Simulation summary

| Formula | Symmetry | Case | Method | Remark | Result |
|---|---|---|---|---|---|
| ZnS | F-43m | Cu on Zn's site at the Zn core of the 30° Shockley partial, Burgers vector 1/6⟨112⟩, line along ⟨110⟩, glide plane (111), core structure: glide set, unreconstructed, one defect per 15.2 Å of line | r2SCAN | - | distance from Cu to its nearest atom (in the bulk, charge -1) 2.30 Å; Löwdin charge of Cu (in the bulk, charge -1) 0.68 e |
| diamond cubic Si | Fd-3m | Au on Si's site next to In on Si's site, charge 0, spin 1, about C3v symmetry, nucleus: In with 3 Si at 2.54 Å and 1 Au at 2.75 Å, part of the defect, 2.75 Å from the atom with the most spin | DD-PBE0 on HSE06 geometries | the ground state is unsure | net spin on the atom (in its Voronoi cell) 0.023 electrons |
| nitrogen vacancy near the Al2O3/Al0.25Ga0.75N(0001) interface | - | d = 6.1 Å from interface 2 into Al0.25Ga0.75N, (000-1) N-face of Al0.25Ga0.75N abutting Al2O3, NN: 4 Ga | HSE06 | one site in one model; a metastable level; this method missed its lab check; includes rebonding | vertical level above valence band of Al0.25Ga0.75N (charge +1 to 0) 4.27 eV; relaxation energy after the vertical transition (charge +1 to 0) 0.87 eV; vertical level above valence band of Al0.25Ga0.75N (charge 0 to +1) 2.38 eV; relaxation energy after the vertical transition (charge 0 to +1) 1.02 eV; mass-weighted displacement ΔQ between the charge states (+1/0) 7.2 amu^½ Å |
| amorphous indium zinc oxide with an atomic In:Zn ratio of 1:3 | - | O atom (bonded to 1 In and 3 Zn; 3.44 Å from the defect) at an O vacancy holding one H (charge +1; as H on metal; the missing O was bonded to 4 Zn; nearest metals Zn at 1.9 Å, Zn at 2.0 Å, Zn at 2.0 Å, Zn at 3.0 Å and Zn at 3.5 Å) | HSE06 on r²SCAN geometries | such values missed their lab check; a learned potential made the glass | quadrupole coupling C_Q of ¹⁷O 1.66 MHz |
| Si–Ge oxidation by H2O2(aq) in SiGe modeled as the Si(GeH3)(OH)2-GeH3 cluster | - | 1 further explicit water, etchant at 1 mol/L, multistep oxidation | ωB97M-V/SMD//B3LYP-D4 | this method missed its lab check; ωB97M-V's barriers for Ge and SiGe are far above those from measured etch rates | Gibbs energy barrier at 25 °C (largest rise from the reactants or any minimum reached first) 105.4 kJ/mol; log10 of the Eyring rate per bond in s⁻¹ (25 °C, 1 mol/L of etchant) -5.7; log10 of the second-order Eyring rate constant per bond in L mol⁻¹ s⁻¹ (25 °C, dilute limit) -5.7 |
| MeOH adsorbed on Ge(100)-(2×1), with one SH and one H on each dimer, and every SH on the same side of the row | - | coverage 0.78 per nm², intact | HSE06-D3//r²SCAN+rVV10 | not checked against measurements | adsorption energy (negative if bound) -0.51 eV |
| otherwise clean Si0.5Ge0.5(001)-(2×1) strained to the Si lattice constant (−2.0%) | - | reaction SiHCl2* → SiHCl* + Cl* (decomposition of an adsorbed fragment; the group's Cl moves to a surface Si atom that is three or more bonds from its site, and its Si atom bonds to a surface Si atom that is two bonds from its site) at the two atoms of one dimer (Si-SiHCl2 and Si-H), 2.36 nm² surface cell | RPBE//r²SCAN+rVV10 | not checked against measurements; a state with two lone dangling bonds may have a lower, spin-polarized form; one random arrangement of the alloy | reaction energy -0.34 eV |
| a-ZrO2/a-Al2O3 interface with a nearby oxygen vacancy | - | at a depth of 0.1 Å in amorphous Al2O3 from interface 1 | HISS | one site in one model; includes a wider rearrangement of the stack; a lower structure may be missing; the same calculation in HSE06 missed its lab check | transition level above valence band of amorphous ZrO2 (+2/0) 4.74 eV |
| monoclinic zirconia | - | aluminum atom occupying a zirconium lattice site next to an yttrium atom occupying a zirconium lattice site (Al_Zr–Y_Zr), charge -1, spin 1/2, about C1 symmetry, nucleus: O with 1 Al at 1.89 Å, 1 Zr at 2.17 Å and 1 Y at 2.57 Å, with the most spin | r²SCAN on HSE06 geometries | this charge is never the stable one; in a test radical the isotropic part was over 25% off the all-electron value | isotropic ¹⁷O hyperfine coupling a -84.4 MHz; axial ¹⁷O hyperfine coupling b (A∥ = a + 2b) -83.9 MHz |
| PtCl2(CO)2 adsorbed on a PtSi(011) slab (axes b < a < c), Si-terminated and precovered with 15.8 Si per nm² | - | surface cell area 1.58 nm² | rev-vdW-DF2 | this method missed its lab check on clean surfaces; the surface itself rearranges; an adsorbed state may be short-lived; a pose with a barely broken bond is lower; it may split as it lands; the search may have missed a lower arrangement of the layer; the clean surface was searched harder than the layer | change in adsorption energy from the clean surface (positive if weaker) 0.28 eV |
| amorphous indium gallium oxide with an atomic In:Ga ratio of 1:5 | - | Ga atom (bonded to 4 O; 3.41 Å from the defect) (the higher in shift of 2 such) at an O vacancy with two H 4.0 and 5.8 Å away (charge +2; as one H on metal and a hydroxyl; the missing O was bonded to 3 Ga; the metals nearest to the vacant site are Ga at 2.1 Å, Ga at 2.2 Å, Ga at 2.6 Å, Ga at 2.8 Å and Ga at 3.0 Å) | r2SCAN | not checked against measurements; a learned potential made the glass; includes a lasting rearrangement of the glass; without the cell's charged background, about 0.2 eV higher per unit of positive charge; with the core hole its sign may differ | initial-state Ga 1s binding-energy shift (relative to its element's mean in the defect-free film) 0.51 eV; initial-state Ga 1s binding-energy shift (relative to the same atom without the defect) 0.27 eV |
| tetragonal strontium titanate | - | magnesium atom occupying a titanium lattice site next to an interstitial hydrogen atom (Mg_Ti–H_i), defect charge 0, electron spin 1/2, point symmetry ~C1 | HSE06 | this charge is never the stable one; some of the distortion may be the host's own | net spin on all the H atoms 0.00 electrons; net spin on all the Mg atoms 0.00 electrons; net spin on all the O atoms 1.06 electrons; net spin on all the Sr atoms -0.01 electrons; net spin on all the Ti atoms -0.05 electrons |
| sapphire (alumina) | - | magnesium atom occupying an aluminum lattice site next to a zinc atom occupying an aluminum lattice site (Mg_Al–Zn_Al), charge +1, spin 3/2, about C1 symmetry, nucleus: Al with 6 O at 1.83 to 1.99 Å, 6.6 Å from the atom with the most spin | DD-PBE0 on HSE06 geometries | - | quadrupole coupling eQVzz/h of ²⁷Al -2.70 MHz; net spin on the atom (in its Voronoi cell) -0.008 electrons |
| amorphous indium zinc oxide with an atomic In:Zn ratio of 1:2 | - | O atom (bonded to 2 In and 2 Zn; 3.01 Å from the defect) at an O vacancy holding one H (charge +1; as H on metal; the missing O was bonded to 3 Zn; nearest metals Zn at 1.7 Å, Zn at 1.8 Å, Zn at 2.7 Å, Zn at 2.9 Å and Zn at 3.2 Å) | LAK on r²SCAN geometries | such values missed their lab check; a learned potential made the glass | quadrupole coupling C_Q of ¹⁷O 2.19 MHz |
| low-density a-InGaZnO4 (ρ = 4.75 g/cm³) | - | Zn atom (neighbours O at 1.90 and 1.93 Å; nearest metal Zn at 2.74 Å; 2.34 Å from the defect) with the most spin in its sphere at an O vacancy holding one H (charge 0; as H on metal; the missing O was bonded to 1 In and 3 Zn; nearest metals Zn at 1.8 Å, Zn at 1.9 Å, In at 2.1 Å, Zn at 2.3 Å and Zn at 3.4 Å) | HSE06 on r²SCAN geometries | not checked against measurements; a learned potential made the glass; the isotropic part lacks core polarization; this form is never the stable one in HSE06 | isotropic ⁶⁷Zn hyperfine coupling 385 MHz; principal ⁶⁷Zn hyperfine value (smallest in size) 372 MHz; principal ⁶⁷Zn hyperfine value (middle in size) 378 MHz; principal ⁶⁷Zn hyperfine value (largest in size) 406 MHz |
| dangling O bond (one Ge back-bond) in the near-interface region of GeO2 on Ge(110) | - | 1.8 Å into the amorphous GeO2 from interface 1, total charge 0, reaction: O-H → bare O + H in a nearby bond | HSE06 | one path at one site in one model; the atom ends bonded to another, not bare; not checked against measurements | reverse barrier 0.87 eV; reaction energy (final less initial state) 2.20 eV |
| atomic N coadsorbed with 9.8 preadsorbed O atoms per nm² on Ru(0001) | - | surface cell area 1.02 nm² | rev-vdW-DF2 | - | net Bader charge on the adsorbate -0.74 e; work function change on adsorption 0.14 eV; highest harmonic wavenumber of the adsorbate 583 cm-1 |
| HfO2 | Pca21 | Ta on Hf's site next to Zr on Hf's site, charge -1, spin 1, about C1 symmetry, nucleus: Hf with 7 O at 2.05 to 2.23 Å, 3.42 Å from the atom with the most spin | PBEsol on HSE06 geometries | hardly checked against measurements for such a metal; the electron may be partly the host's own; the isotropic part lacks core polarization | isotropic ¹⁷⁷Hf hyperfine coupling a 10.7 MHz; axial ¹⁷⁷Hf hyperfine coupling b (A∥ = a + 2b) 0.26 MHz |
| a bilayer of GaSe-type Ga2SSe (S-Ga-Ga-Se from the bottom) on PtSe2 in AbC CbbC stacking | - | sites lettered from the bottom, anions in capitals, strained to a common lattice | LDA | not checked against measurements | energy relative to AbC AccA stacking 73.00 meV per unit cell; interlayer spacing between the facing atomic planes 3.741 Å; electrostatic potential step (vacuum above minus below) 285.7 mV |
| NiAl | Pm-3m | Nb migration by the vacancy mechanism, on Ni's site, paired with a vacancy of Ni | optB86b-vdW on r²SCAN geometries | the same calculation in r2SCAN missed its lab check; an upper bound | activation energy of diffusion at a fixed vacancy concentration 2.35 eV |
| rutile-phase TiO2 containing 1 B in place of Ti and 1 F in place of O per 16 formula units | - | most stable configuration found, fully relaxed cell, P1 symmetry, parent rutile axes a ≤ b, monodomain response at 0 K and fixed strain | LDA | the same calculation in r2SCAN+rVV10 missed its lab check; the rutile cell can't hold a distortion that may lower it; the cell is polar, so this may be a frozen ferroelectric's response; undoped rutile TiO2 comes out much too soft | permittivity between fields of ±1 MV/cm (along c) 137; polarization induced by 1 MV/cm (along c, in the stiffer sense) 11.96 μC/cm²; energy density stored at 1 MV/cm (along c, in the stiffer sense) 5.79 J/cm³; polarization induced by 1 MV/cm (along c, in the softer sense) 12.18 μC/cm²; energy density stored at 1 MV/cm (along c, in the softer sense) 5.90 J/cm³ |
| loss of one F atom from adsorbed SiFN(CH3)2 to the surface, forming SiN(CH3)2* and F*, on Si-terminated Mo5Si3(110) | - | - | harmonic transition-state theory on rev-vdW-DF2 | this method missed its lab check on barriers | log10 of the forward rate constant in s⁻¹ (200 °C) 5.3; log10 of the forward rate constant in s⁻¹ (300 °C) 6.6; log10 of the forward rate constant in s⁻¹ (400 °C) 7.5; log10 of the backward rate constant in s⁻¹ (300 °C, per site at unit coverages) 8.6 |
| wurtzite gallium nitride | - | phosphorus atom occupying a nitrogen lattice site next to the nitrogen vacancy (P_N–V_N), charge 0, Cs symmetry, local vibrational mode: the 3rd highest of 3, in a phonon gap | PBEsol at r²SCAN's lattice | its lab check passed, but had no case like this | harmonic wavenumber 434 cm-1 |
| Ge-O bond breaking by H2O in the water-solvated Ge(OH)3-OGe(OH)3 cluster model of GeO2 | - | 1 further explicit water, in pure water, an alternative to the lowest path found, associative path | PBE0-D3(BJ)/SMD//B3LYP-D4 | this method missed its lab check | Gibbs energy barrier at 25 °C (largest rise from the reactants or any minimum reached first) 70.2 kJ/mol |